At the DFT (r2SCAN) level, Y10Si3Sb3 [P-62m] shows a resistivity–mean free path product along the worst axis of 31.2 ×10⁻¹⁶ Ω m².
At the DFT (r2SCAN) level, Pb6AmF15 [R3m] shows a mean Pb Bader volume of 20.7 Å^3, a mean Am Bader volume of 16.6 Å^3 and a mean F Bader volume of 14.2 Å^3.
According to DFT (r2SCAN), Sc3Zn2Sn [Cmmm] has an incompressibility of 78 GPa.
According to DFT (r2SCAN), TaPd12Cu6 [R-3] has an average partial charge on tantalum by Bader partitioning of 1.70 e, an average partial charge on palladium by Bader partitioning of -0.26 e and an average partial charge on copper by Bader partitioning of 0.24 e.